DFT (r2SCAN) gives PdPtGa (Pnma) a V/N of 14.7 Å^3/atom. DFT (r2SCAN) gives Li$_{6}$Gd$_{2}$UN$_{6}$ (P-31m) an elastic stiffness constant C$_{11}$ of 251 GPa, an elastic stiffness constant C$_{12}$ of 73.7 GPa, an elastic stiffness constant C$_{13}$ of 55.2 GPa, an elastic stiffness constant C$_{33}$ of 198 GPa, an elastic stiffness constant C$_{44}$ of 71.3 GPa and an elastic stiffness constant C$_{15}$ of 29.2 GPa. DFT (r2SCAN) gives BiB$_{2}$O$_{4}$(OH) (P3$_{1}$) a nearest-neighbour H–O distance of 0.97 Å, a nearest-neighbour B–O distance of 1.46 Å and a nearest-neighbour Bi–O distance of 2.20 Å. r2SCAN+U predicts that Mn$_{3}$Ga$_{2}$O$_{8}$ (C2/m) has an elastic stiffness constant C$_{11}$ of 210 GPa, an elastic stiffness constant C$_{12}$ of 67.6 GPa, an elastic stiffness constant C$_{13}$ of 50.0 GPa, an elastic stiffness constant C$_{22}$ of 371 GPa, an elastic stiffness constant C$_{23}$ of 85.0 GPa and an elastic stiffness constant C$_{33}$ of 192 GPa. DFT (r2SCAN) predicts that MoPt$_{5}$ (Cmmm) has a ρλ figure of merit along the worst transport axis of 14.7 ×10⁻¹⁶ Ω m² and a charge-current spin polarization P$_{j}$ of 15 %. DFT (r2SCAN) gives Ti$_{4}$Nb$_{2}$In$_{3}$ (C2/m) a mean Bader basin volume V$_{Bader}$ of Ti of 14.6 Å^3, a mean Bader basin volume V$_{Bader}$ of Nb of 19.5 Å^3 and a mean Bader basin volume V$_{Bader}$ of In of 24.2 Å^3. DFT (r2SCAN) predicts that Pd$_{5}$AuH$_{4}$ (C2/m) has a real part ε$_{1}$ of the complex permittivity for 633 nm light of -6.3 and an imaginary relative permittivity (2nk) at 633 nm of 17. DFT (r2SCAN) predicts that Sr$_{3}$Ir$_{2}$In$_{3}$ (Cmcm) has an interband ε$_{2}$ at 0.5 eV of 61, an interband ε$_{2}$ at 0.75 eV of 45, an interband ε$_{2}$ at 1 eV of 34, an interband ε$_{2}$ at 1.25 eV of 19, an interband ε$_{2}$ at 1.5 eV of 14 and an interband ε$_{2}$ at 2 eV of 14. r2SCAN+rVV10 predicts that the 119Sn Mössbauer resonance in Ba$_{2}$SnAs$_{2}$ (P4/mbm) has an isomer shift (IS) at the Sn site relative to CaSnO$_{3}$ or SnO$_{2}$ of 2.72 mm/s, an electric quadrupole splitting at the tin nucleus of 3.13 mm/s, a principal component of the electric field gradient at the tin site of -37.8 ×10²¹ V/m² and an electric field gradient asymmetry η at the tin nucleus of 0.00. DFT (r2SCAN) predicts that La$_{3}$Mg$_{3}$TlIn$_{2}$ (P-62m) has a reflectance at a wavelength of 450 nm of 59 %, a reflectance at a wavelength of 550 nm of 64 %, a reflectance at a wavelength of 633 nm of 64 % and a reflectance at a wavelength of 650 nm of 63 %. DFT (r2SCAN) predicts that Ni$_{6}$InAs (P4/mmm) has an elastic stiffness constant C$_{11}$ of 254 GPa, an elastic stiffness constant C$_{12}$ of 161 GPa, an elastic stiffness constant C$_{13}$ of 156 GPa, an elastic stiffness constant C$_{33}$ of 263 GPa, an elastic stiffness constant C$_{44}$ of 96.3 GPa and an elastic stiffness constant C$_{66}$ of 98.1 GPa. r2SCAN+rVV10 predicts that C$_{14}$H$_{10}$N$_{2}$O$_{9}$Re$_{2}$ (P-1) has a calculated E$_{g}$ of 3.05 eV. DFT (r2SCAN) predicts that Cr$_{4}$RhIr$_{7}$ (P-1) has a mean net atomic charge of Cr from Bader analysis of 0.94 e, a mean net atomic charge of Rh from Bader analysis of -0.06 e and a mean net atomic charge of Ir from Bader analysis of -0.53 e. r2SCAN+rVV10 gives KCuAm$_{2}$Se$_{4}$ (Cmcm) a V/N of 26.4 Å^3/atom. DFT (r2SCAN) gives CaY$_{5}$In$_{6}$ (Immm) a Drude plasma energy ħΩ_p of 3.46 eV, an rms Fermi velocity ⟨v_F²⟩^(1/2) of 5.19 ×10⁵ m/s, a ρ·λ of 23.8 ×10⁻¹⁶ Ω m², a smallest intraband plasma frequency of 3.38 eV, a maximum plasma frequency of 3.56 eV and a resistivity scaling figure of merit ρλ for the best axis of 23.0 ×10⁻¹⁶ Ω m². r2SCAN+U gives Mg$_{14}$FeAlO$_{16}$ (Pmmm) a ratio of bulk modulus to shear modulus of 1.39, a longitudinal elastic wave velocity (v$_{l}$) of 9.29 km s⁻¹, a transverse elastic wave velocity v$_{t}$ of 5.63 km s⁻¹, a mean acoustic wave velocity of 6.22 km s⁻¹, a Debye temperature θ$_{D}$ of 880 K and a minimum lattice thermal conductivity κ$_{min}$ of 2.6 W/m·K.